Calculated properties

Crystal  Symmetry  Case  Functional  Theoretical band gap [eV]
In4NAs3  P3m1  at 4.5 GPa  AM05  0.00